DFT results

formula  system  functional  remark  bond length W-N [Å]  shortest bond length W-Cl [Å]  longest bond length W-Cl [Å]  bond length W-N (to the surface) [Å]  height above the adsorbate-free surface's top heavy atom [Å]
β-Si3N4(0001) surface with 6.0 NH2 and 6.0 NH groups per nm²  W atom (in Cl3H3N2W; bonded to N and 3 Cl, and to N of the surface) of the adsorbed product of the step N-WCl4* + N2H4 → N-WCl3(NHNH2)* + HCl (earlier: WCl5 binds at N-H and loses Cl as HCl), θ = 0.67 nm⁻²  r2SCAN+rVV10  the product may have lower forms  1.95  2.37  2.38  1.78  1.7